Calculated properties

According to r²SCAN+rVV10, Cs₂Be₁₇NiHf₁₈SnTe₁₇ [#5] has a shear modulus μ of 21 GPa and an elastic modulus of 52 GPa.

According to HSE, LiSrGaAl₂N₄ [#2] has a theoretical minimum direct band gap of 4.33 eV and a theoretical SOC-corrected band gap of 4.15 eV.

At the r²SCAN level, Y₂HfSnW₂O₁₂ [#7] shows a magnetic moment of 0.00 Bohr magnetons per atom.

At the r²SCAN level, PrO(NO3) [P-62c] (remark: 4f moments left out) shows a magnetic moment of 0.00 Bohr magnetons per atom.